Computed values

Compound & Symmetry & Method & Result \\
\hline
hexagonal Sn2AlZr6 & #189 & DFT (r2SCAN) & 5p-projected electron count per Sn site in the occupied bands 3.1; centre of gravity of the occupied Sn 5p states with respect to the Fermi energy -2.33 eV \\
monoclinic WNbCaO6 & #7 & r2SCAN+U & ratio of bulk to shear moduli (K/G) 2.31; longitudinal wave velocity 6.46 km s⁻¹; sound velocity vT (shear mode) 3.39 km s⁻¹; Debye-averaged speed of sound 3.79 km s⁻¹; θD 485 K; lower limit of lattice thermal conductivity 1.4 W m⁻¹ K⁻¹ \\
MnAlO(PO4) & P21/c & r2SCAN+U & zz component of the Mn electric-field-gradient tensor in its principal axis system 5.43 ×10²¹ V/m²; Mn quadrupolar asymmetry parameter ηQ 0.43; magnitude of e²qQ/h at the Mn site 43.4 MHz; highest Mn NQR frequency 12.6 MHz; zz component of the Al electric-field-gradient tensor in its principal axis system 1.54 ×10²¹ V/m²; Al quadrupolar asymmetry parameter ηQ 0.45 \\
orthorhombic PbNaCs2P2 & #72 & r2SCAN+rVV10 & nearest-neighbour Pb–P distance 2.82 Å; nearest-neighbour Na–P distance 2.96 Å; nearest-neighbour Cs–P distance 3.69 Å \\
monoclinic MoGaCa2O6 & #14 & hybrid DFT (HSE06) & calculated direct band gap 1.81 eV \\
Ta2Ru5AlB2 & P4/mbm & DFT (r2SCAN) & ε″ (interband, 3 eV) 23; ε″ (interband, 5 eV) 14 \\
tetragonal Bi4Pd & #125 & r2SCAN+rVV10 & reflectivity for light of wavelength 450 nm 63 %; reflectivity for light of wavelength 550 nm 67 %; reflectivity for light of wavelength 633 nm 66 %; reflectivity for light of wavelength 650 nm 65 % \\
tetragonal CuIr3Hf4 & #139 & DFT (r2SCAN) & reflection dip wavelength λ_dip 410 nm; reflectivity at the dip wavelength 33 % \\